Calculated properties

Q: What does DFT-r2SCAN give for Si-site Cr impurity at the Frank partial bounding an extrinsic stacking fault in Si (Fd$\bar{3}$m) (Burgers vector 1/3⟨111⟩, line along ⟨110⟩, fault plane (111), core structure: 5/7 ring, with every atom fourfold, one defect per 15.4 Å of line) (remark: not checked against measurements)?
A: The transition level above the bulk valence band (0/-1, in the bulk) is 0.77 eV.